DFT results

DFT (r2SCAN) gives S-adsorbed NiSi(010) surface in the MnP structure, 1 S atom per cell (114 Å² surface cell) an average interfacial Ni-S bond length (added atoms to substrate) of 2.38 Å and an average interfacial Si-S bond length (added atoms to substrate) of 2.23 Å.